Simulation summary

a dielectric-dependent hybrid+SOC gives the BiInO3/LaScO3 interface (substrate: BiInO3(001)) an Ev(BiInO3) - Ev(LaScO3) of 0.888 eV, a theoretical band gap of BiInO3 of 3.432 eV and a theoretical band gap of LaScO3 of 6.119 eV.

a dielectric-dependent hybrid+SOC predicts that the BaZr0.75Sn0.25O3/BaSn0.5Ti0.5O3 interface (substrate: BaSn0.5Ti0.5O3(001)) has an Ev(BaZr0.75Sn0.25O3) - Ev(BaSn0.5Ti0.5O3) of -0.339 eV, a theoretical band gap of BaZr0.75Sn0.25O3 of 5.942 eV and a theoretical band gap of BaSn0.5Ti0.5O3 of 4.799 eV.

a dielectric-dependent hybrid+SOC gives the SrHf0.5Ge0.5O3/SrSnO3 interface (substrate: SrHf0.5Ge0.5O3(001)) an Ev(SrHf0.5Ge0.5O3) - Ev(SrSnO3) of 0.358 eV, a theoretical band gap of SrHf0.5Ge0.5O3 of 7.165 eV and a theoretical band gap of SrSnO3 of 4.581 eV.

a dielectric-dependent hybrid+SOC gives the PbSnO3/BaTiO3 interface (substrate: PrScO3(001)) an Ev(PbSnO3) - Ev(BaTiO3) of 0.300 eV, a theoretical band gap of PbSnO3 of 3.028 eV and a theoretical band gap of BaTiO3 of 3.127 eV.

HSE06+SOC predicts that the InAlN (In fraction 0.0625)/AlGaN (Al fraction 0.5) interface (substrate: GaN(0001)) (remark: this method failed a lab check: barrier for holes) has an Ev(In0.0625Al0.9375N) - Ev(Al0.5Ga0.5N) of -0.207 eV.

a dielectric-dependent hybrid+SOC gives the CaSnO3/SrHfO3 interface (substrate: KTaO3(001)) an Ev(CaSnO3) - Ev(SrHfO3) of -0.307 eV, a theoretical band gap of CaSnO3 of 4.827 eV and a theoretical band gap of SrHfO3 of 6.313 eV.

HSE06+SOC gives the Al0.1875Ga0.8125As0.8125P0.1875/ZnSe interface (substrate: Ge(110)) an Ev(Al0.1875Ga0.8125As0.8125P0.1875) - Ev(ZnSe) of 0.824 eV, a theoretical band gap of Al0.1875Ga0.8125As0.8125P0.1875 of 1.662 eV and a theoretical band gap of ZnSe of 2.319 eV.

a dielectric-dependent hybrid+SOC predicts that the β-Al1.5In0.25Ga0.25O3/β-(Al0.625Ga0.375)2O3 interface (substrate: β-(Al0.625Ga0.375)2O3(−201)) (remark: this method failed a lab check: barrier for holes) has an Ev(β-Al1.5In0.25Ga0.25O3) - Ev(β-(Al0.625Ga0.375)2O3) of 0.199 eV.

HSE06+SOC predicts that the In0.125Al0.5625Ga0.3125N/GaN interface (substrate: GaN(0001)) (remark: this method failed a lab check: barrier for holes) has an Ev(In0.125Al0.5625Ga0.3125N) - Ev(GaN) of -0.314 eV.

a dielectric-dependent hybrid+SOC gives the β-(Al0.75Ga0.25)2O3/β-Ga2O3 interface (substrate: β-AlGaO3(010)) (remark: this method failed a lab check: barrier for holes) an Ev(β-(Al0.75Ga0.25)2O3) - Ev(β-Ga2O3) of -0.145 eV.

HSE06+SOC gives the Mg0.1875Cd0.125Zn0.6875O/ZnO interface (substrate: ZnO(10−10)) (remark: this method failed a lab check: barrier for holes) an Ev(Mg0.1875Cd0.125Zn0.6875O) - Ev(ZnO) of -0.136 eV.

a dielectric-dependent hybrid+SOC predicts that the Ba0.5Pb0.5SnO3/SrHfO3 interface (substrate: KTaO3(001)) has an Ev(Ba0.5Pb0.5SnO3) - Ev(SrHfO3) of 0.627 eV, a theoretical band gap of Ba0.5Pb0.5SnO3 of 3.159 eV and a theoretical band gap of SrHfO3 of 6.313 eV.